We ran optB88-vdW on barium radium lead fluoride (BaRaPb2F8) (P4/mmm, tetragonal) (remark: doubtful: it includes the strain energy of another functional's geometry) and found that its energy of mixing from BaRa3F8 and BaPb3F8 in the Pm-3m structure is 10.77 meV/atom.